First-principles data

rigid-ion Morse (force field) predicts that SrMgO<sub>2</sub> (No. 152) has a shear modulus (Hill average) of 21.07 GPa, a Young's modulus (Hill average) of 58.00 GPa, an elastic constant C11 of 118.2 GPa, an elastic constant C12 of 79.53 GPa, an elastic constant C13 of 56.88 GPa and an elastic constant C33 of 95.11 GPa.
PET-OMAD-S (machine-learned potential) gives Sc<sub>6</sub>Cu<sub>4</sub>AlIn (No. 139) a transverse speed of sound in a polycrystal of 2.750 km/s and an elastic Debye temperature of 349.9 K.
r2SCAN predicts that SrCaZnAs2 (Cmc21) has a mean electron mass of 0.32 electron masses.
HSE06+D3(BJ) predicts that 1T-TaSe<sub>2</sub> ([11-20] axis strained uniaxially by +1.6%) (remark: without LO-TO splitting) has a top optical phonon of 286 cm⁻¹.
MACE-MPA-0 (machine-learned potential) predicts that LaSb<sub>2</sub>O<sub>4</sub>Br (No. 123) has an energy of formation of -2.08 eV per atom.
HSE06 gives ordered SnSe<sub>0.5</sub>S<sub>0.5</sub> (No. 6) (remark: doubtful: it includes the strain energy of another functional's geometry) an energy of mixing from SnS and SnSe in the P21/m structure of 4.518 meV/atom.
r2SCAN predicts that Ag<sub>2</sub>ZnO<sub>2</sub> (No. 72) has a calculated smallest direct gap of 0.785 eV.
PBEsol predicts that In7P2As2Sb3 (R3m) (-2.4% uniaxial strain along [0001]) has a volume of 29.7 Å³ per atom.
HSE06+D3(BJ) gives Hf2SnS2Se4 (P3m1) (-3% biaxial strain in the (0001) plane) a calculated smallest direct gap of 1.677 eV, an energy relative to the unstrained cell of 22.91 meV/atom and a mean in-plane stress, positive in tension of -5.548 GPa.
r2SCAN+rVV10 gives YCuMnGe<sub>2</sub> (No. 119) ([110] axis strained uniaxially by -0.75%) a volume of 17.2 Å³ per atom.
r2SCAN predicts that CaMg<sub>5</sub>P<sub>4</sub> (No. 164) (+2.4% equibiaxial strain in (0001)) has a lowest optical phonon at the zone centre (negative if imaginary) of 85.74 cm⁻¹, a mean electronic relative permittivity of 7.494, a long-wavelength refractive index (mean over directions) of 2.737 and a birefringence (extraordinary less ordinary index) of 0.055.
r2SCAN gives Ba4H4At3Cl (I4mm) a volume of 30.0 Å³ per atom.
HSE06 predicts that LiCu<sub>3</sub>TiS<sub>4</sub> (No. 215) has a volume of 18.7 Å³ per atom.
HSE06 gives TaCo2In (Fm-3m) a bulk modulus of 156 GPa.
r2SCAN predicts that Ti<sub>2</sub>NbV<sub>2</sub>Fe (No. 12) (-1.5% equibiaxial strain in (100)) has a volume of 14.8 Å³ per atom.
r2SCAN-L predicts that ZrFe<sub>3</sub>Co<sub>2</sub> (No. 44) has a volume of 13.0 Å³ per atom.